Task: estimate the DFT-PBE result for the (1 1 0) facet of CoNiAl2 (space group P4/mmm, no. 123) (4.1 Å slab).
Answer: density of states within about 0.2 eV of the Fermi level 0.796 states/eV per atom and largest spin moment on one atom 0.000 μB

Q: What does DFT-PBEsol give for the (0 0 1) facet of LiGe (space group I41/amd, no. 141) (5.7 Å slab) (remark: doubtful)?
A: The density of states within about 0.2 eV of the Fermi level is 0.183 states/eV per atom.